DFT results

MACE-MPA-0+D3(BJ) (machine-learned potential) run on MgCaSbI (R-3m) finished: formation enthalpy = -1.2 eV atom⁻¹
r2SCAN meta-GGA run on SnPb₄S₄Te (11-20) (R3m), 6.3-Å-thick slab (remark: doubtful: the cells may differ in a second way, such as a distortion that only some of them made, so their differences needn't come from the stated change) finished: E_vac − E_CBM = 3.8 eV
DFT (PBEsol) run on GeSe2 (I-42d), Mg substituting for Ge, 1 in 16 finished: substitution energy E_sub = 0.3 eV
HSE06 hybrid DFT run on AlNi₄Ca₂Si₃ (P-4m2), neutral point defect Si_Ni (site 1 of 3), 30 atoms/cell finished: electronic density of states near the Fermi level (within about 0.4 eV) = 0.399 states/eV per atom
DFT-LDA run on CoNbGe (11-20) (P6₃mc), 8.0-Å-thick slab (remark: doubtful: it includes the strain energy of another functional's geometry) finished: surface formation energy = 2.8 J/m2
AM05 run on Ga₄NiPd₃ (R3) finished: electronic density of states near the Fermi level (within about 0.4 eV) = 0.313 states/eV per atom
HSE06+D3(BJ) run on ZrIBr2 (Amm2), Te substituting for Br (site 1 of 3), 1 in 16 finished: calculated energy separation between the highest filled and lowest empty states = 0.000 eV
DFT-LDA run on AuClF (C2/c) finished: electronic density of states near the Fermi level (within about 0.4 eV) = 0.461 states/eV per atom
vdW-DF2 run on Mn₂TaB₄ (010) (Immm), 7.8-Å-thick slab (remark: doubtful: it includes the strain energy of another functional's geometry) finished: surface formation energy = 2.8 J/m2
DFT (PBEsol) run on Co₆MgAsP₃ (P-6m2), point defect Ir_Co (4-fold site), substituted fraction x = 1/18 finished: electronic density of states near the Fermi level (within about 0.4 eV) = 0.606 states/eV per atom
DFT (PBEsol) run on BiHgBaNa (110) (F-43m), 5.7-Å-thick slab finished: E_vac − E_CBM = 2.5 eV
DFT (PBEsol) run on AlWNb₂C₂ (P6₃mc), point defect In_Al, substituted fraction x = 1/8 finished: substitution energy E_sub = 0.6 eV
HSE06 hybrid DFT run on MgNb2Rh3 (P4/mmm), (110) surface, 8.2 Å film (remark: doubtful: it includes the strain energy of another functional's geometry) finished: surface formation energy = 2.1 J/m2
HSE12 run on HgPtCs₂Br₆ (100) (I4/mmm), 11.7-Å-thick slab finished: E_vac − E_VBM = 6.7 eV
r2SCAN+SOC run on AlZr₄As (101) (P4/mcc), 8.4-Å-thick slab finished: E_vac − E_F = 3.5 eV
HSE06 hybrid DFT run on Pd₂LaSbP (100) (P4/nmm), 4.5-Å-thick slab (remark: doubtful: it includes the strain energy of another functional's geometry) finished: surface formation energy = 0.9 J/m2
rVV10 run on Fe₃Mn₂Ge₃ (R-3m) (remark: doubtful) finished: magnetocrystalline anisotropy energy (positive for an easy axis) = 0.020 meV per atom, E_MCA/V (easy axis positive) = 0.274 MJ/m³, element-resolved orbital moment for the most magnetic element = 0.018 μ_B, Mn₅Ge₃–Fe₅Ge₃ mixing energy (Im-3m endmembers as reference) = -39.11 meV per atom, Poisson's ratio from the Hill-averaged bulk and shear moduli = 0.274, polycrystalline longitudinal elastic wave velocity v_l = 6.149 km s⁻¹
r2SCAN meta-GGA run on Ga₂Pd₂La (P4/nmm) finished: formation enthalpy = -0.9 eV atom⁻¹
PET-OMat-S (machine-learned potential) run on Pd₂CuPt₃Rh₃Ti₃ (P-1) finished: VRH shear modulus G = 104.2 GPa, Hill-averaged Young's modulus = 268.0 GPa, Γ-point frequency of the computational cell's topmost phonon branch = 236.9 cm^-1, TiRhPtPd–TiRhPtCu mixing energy (Pmmm endmembers as reference) = -0.479 meV per atom, Poisson's ratio from the Hill-averaged bulk and shear moduli = 0.287, polycrystalline longitudinal elastic wave velocity v_l = 5.293 km s⁻¹
r2SCAN meta-GGA run on PtCaSi (010) (Pnma), 8.7-Å-thick slab finished: mean nearest-neighbour distance = 2.568 Å, separation of the film's two opposite outermost atomic planes = 6.866 Å, shortest interatomic distance = 2.388 Å
r2SCAN meta-GGA run on chalcopyrite zinc tin phosphide, point defect Ta_Zn, substituted fraction x = 1/8 (remark: doubtful: the moment doesn't fit the electron count, so bands are partly filled on this k-mesh) finished: total magnetic moment per cell = 1.368 μ_B, highest spin magnetic moment among all atomic sites = 0.579 μ_B
HSEsol run on In₂IrBa (11-20) (R3m), 4.7-Å-thick slab finished: electronic density of states near the Fermi level (within about 0.2 eV) = 0.670 states/eV per atom
r2SCAN+D3(BJ) run on Cd3ZnSSe3 (P3m1), As substituting for Se (site 2 of 3), 1 in 12 (remark: doubtful: the moment doesn't fit the electron count, so bands are partly filled on this k-mesh) finished: calculated widest band gap in the vicinity of the Fermi level = 0.619 eV, calculated energy separation between the highest filled and lowest empty states = 0.000 eV
N12 run on Al₄In₃P₂As₅ (Cm) finished: transverse sound velocity v_t of the polycrystalline aggregate = 2.939 km s⁻¹, elastic-constant Debye temperature T_D = 338.8 K